Calculated properties

According to PET-MAD-S 1.6 (machine-learned potential), Zn2Pd6B (Fm-3m, cubic) has a K_0 of 149 GPa.
According to PBEsol, Nb2Ga (I4/mmm, tetragonal) has a C13 of 116.5 GPa, a C33 of 292.0 GPa, a C44 of 60.54 GPa, a Poisson's ratio from the Hill-averaged bulk and shear moduli of 0.321, a longitudinal wave speed c_L in a polycrystal of 5.615 km/s and a polycrystalline shear wave velocity of 2.881 km/s.